First-principles data

compound & symmetry & case & method & remark & on-site magnetic moment of B in the -2 charge state, integrated over the PAW sphere [μ_B] \\
\hline
tetragonal InAlP$_2$ & P$\bar{4}$m2, tetragonal & interstitial B atom (B$_\text{i}$) & r2SCAN & the spin is unsure; a lower state may be missing & 0.02 \\